Calculated properties

| Compound | Symmetry | Case | Theory | Remark | Result |
|---|---|---|---|---|---|
| BSG (Si30B8O72, B:Si = 4:15) | - | one NH3 molecule, most favorable site in one cell, center to nearest glass atom 2.19 Å before insertion, shortest contact after insertion 1.67 Å for N–B | r²SCAN on r²SCAN+rVV10 geometries | not checked against measurements; the glass is a bond-switching model | incorporation energy relative to the isolated gas species (negative if bound) -0.82 eV |
| rutile GeO2 | P42/mnm, #136 | As–N complex (As_Ge–N_O), charge +1, spin 1/2, about Cs symmetry, nucleus: Ge with 5 O at 1.85 to 1.94 Å and 1 N at 1.93 Å, 1.93 Å from the atom with the most spin | PBEsol on HSE06 geometries | - | e²qQ/h of ⁷³Ge 31.3 MHz; ∫(ρ↑ − ρ↓) dV over the atom's Voronoi cell -0.005 electrons |
| a-InZnO (In:Zn = 5:1) | - | In atom (with a share of the trapped electrons; neighbours O at 2.09, 2.17, 2.17 and 2.17 Å; nearest metal In at 2.87 Å; 2.67 Å from the defect) at interstitial H (charge -1; as a hydroxyl; nearest metals Zn at 2.5 Å, Zn at 2.6 Å, In at 2.7 Å, In at 2.7 Å and In at 2.8 Å) | HSE06 on r²SCAN geometries | such values missed their lab check, which had only other elements; a learned potential made the glass; it may ionize in a larger cell; metals trap two of the electrons, and in HSE06 such forms are almost never as stable as charge +1 | C_Q(¹¹⁵In) 132 MHz; electric field gradient asymmetry parameter 0.86 |
| Rh-on-Rh(100) thermal ALD (RhCp(CO)2 → O3 → H2) | - | doses: 10 Pa for 2 s then 100 Pa for 10 s then 100 Pa for 10 s, with 5 s purges | a mean-field microkinetic model on r²SCAN+rVV10//rev-vdW-DF2 (worse than guessing on published processes) | this model missed its lab check; the precursor already loosens a ligand as it lands; the model has no sink for the precursor's carbon, so any that stays limits growth; saturation is unsure, as dense layers rebuild the surface | ALD window lower temperature limit, 50–400 °C scan 50 °C |
| CH3CHOH on the Ir(111) surface at a hexafluoroacetylacetonate precoverage of 1.9 nm⁻² | - | 1.61 nm² cell, hfac: hexafluoroacetylacetonate | rev-vdW-DF2 | - | shortest C-Ir distance (adsorbate C, surface Ir) 2.12 angstrom; shortest O-Ir distance (adsorbate O, surface Ir) 2.19 angstrom; maximum C-H bond length within the adsorbate 1.10 angstrom; intramolecular C–C bond length of the adsorbed species 1.51 angstrom; C–O bond length in the adsorbate 1.47 angstrom; O–H bond length in the adsorbate 1.02 angstrom |
| tetragonal (P4mm) KNbO3(001) sandwiched between short-circuited Fe(001) electrodes | - | 17 cation planes with NbO2 terminal layers, bcc Fe electrodes taking the film's in-plane lattice constant, abrupt single-domain, planes numbered in the polarization direction | r²SCAN+rVV10 | not checked against measurements | out-of-plane polar shift between the cation and anion sublattices at cation layer 13 0.09 angstrom; out-of-plane polar shift between the cation and anion sublattices at cation layer 14 0.05 angstrom; out-of-plane polar shift between the cation and anion sublattices at cation layer 15 0.08 angstrom; out-of-plane polar shift between the cation and anion sublattices at cation layer 16 0.03 angstrom; out-of-plane polar shift between the cation and anion sublattices at cation layer 17 0.05 angstrom |
| gas-phase dissociative electron attachment e⁻ + TeMe(OSiMe3) → Te(OSiMe3) + CH3⁻ | - | - | ωB97M-V//ωB97X-D3(BJ) | not checked against measurements | 0 K thermochemical limit for the reaction 2.17 eV |
| gas-phase BH(CH3)2···AlH3 adduct formed prior to ligand exchange to BH2CH3 and AlH2(CH3) | - | in the singlet electronic state | r²SCAN-D4//ωB97X-D3(BJ) | not checked against measurements | enthalpy relative to the separated reactants at 298 K -129.3 kJ mol⁻¹ |